Formula & Space group & System & Functional & Enthalpy change ΔH at a tensile strain of 1% [meV/atom] & Enthalpy change ΔH at a tensile strain of 2.5% [meV/atom] & Enthalpy change ΔH at a tensile strain of 5% [meV/atom] & Enthalpy change ΔH at a tensile strain of 7.5% [meV/atom] \\
\hline
PtAl2 & Fm-3m & fluorite-type structure, under a constant hydrostatic pressure of 8 GPa, in tension along [100], other stresses relaxed, stress and strain counted from the hydrostatic state & DFT-r2SCAN & 0.5 & 3.2 & 11.9 & 25.7 \\